Simulation summary

1. CaRuP (P4/nmm, tetragonal): r²SCAN mean atomic volume 18.5 Å³ per atom
2. Na5C2H3Cl5 (P2/m, monoclinic): DFT-LDA net spin moment 0.00 μB/atom
3. Al28Ga20N48 doped with tin and strained to +2%: HSE (32% exact exchange) with Kumagai-Oba charge correction (+/−) transition level depth 0.214 eV, defect correlation energy U -0.195 eV, defect photoionization energy 1.66 eV
4. (201)-oriented K7CuSc8Cl16F16 surface (Fmm2, orthorhombic): r²SCAN surface energy σ 0.39 J m⁻²
5. LiLaSiSe4 (Ama2), interstitial H: the study of a defect (r2SCAN+rVV10, against HSE06's band edges) defect formation energy E_f (EF at midgap, most favorable chemical potentials) 1.71 eV, H⁺ interstitial formation energy at the valence band edge 0.37 eV
6. 3 × 10¹⁶ cm⁻³ doped, 1 µm thick GaP layer: GGA-PBEsol energy relative to the phase-separated binaries 0.0 meV atom⁻¹
7. CsLaRh4Ge4 (P4/nmm, tetragonal): r²SCAN density ρ 7.36 g/cm^3, formation energy with respect to competing phases 18 meV atom⁻¹, E_coh 4.91 eV/atom, Fermi-level density of states 0.43 per eV per atom
8. SrIr2 (Fd-3m): r²SCAN net spin moment 0.16 μB/atom